Calculated properties

Within ωB97M-V//PBE0-D3(BJ), gaseous Fe(acac)3 (acac: acetylacetonato) (remark: a ground state's spin is unsure) is found to have an energy of the doublet relative to the sextet of 34.7 kJ/mol and an energy of the quartet relative to the sextet of 64.5 kJ/mol.